Calculated properties

We ran r2SCAN+rVV10 on ordered Hg0.75Zn0.25Te (I-42m, #121) and found that its mass per unit volume is 8.38 g/cm3, its formation energy with respect to competing phases is 151 meV atom⁻¹, its atomization energy per atom is 1.84 eV per atom and its density of states at the Fermi energy is 0.13 per eV per atom.